DFT results

[B2GP-PLYP-D3(BJ)//ωB97X-D3(BJ)] NH₂⁻ formation from GeCl(NH₂) by gas-phase DEA with loss of neutral GeCl (remark: not checked against measurements): minimum energy thermochemically required for the reaction at 0 K = 3.12 eV
[B2GP-PLYP-D3(BJ)//ωB97X-D3(BJ)] gas-phase dissociative ionization e⁻ + GeCl3(NEtMe) → GeCl2(NEtMe)⁺ + Cl + 2 e⁻ (remark: not checked against measurements): minimum energy thermochemically required for the reaction at 0 K = 10.97 eV
[PBE0-D3(BJ)//ωB97X-D3(BJ)] the gas-phase dissociative electron attachment e⁻ + MoCl4(NEtMe) → MoCl3(NEtMe) + Cl⁻ (remark: not checked against measurements): minimum energy thermochemically required for the reaction at 0 K = -1.18 eV
[r²SCAN-D4//ωB97X-D3(BJ)] the gas-phase dissociative ionization e⁻ + InCl3(PMe3) → InCl3 + PMe3⁺ + 2 e⁻ (remark: not checked against measurements): minimum energy thermochemically required for the reaction at 0 K = 9.06 eV